## AgLi2P (space group P63/mmc, No. 194)
PBE results
unit-cell parameter a: 4.352 Å
unit cell dimension c: 7.661 Å
density ρ: 4.036 g/cm^3
mean NN distance: 2.522 Å
min. internuclear distance: 2.513 Å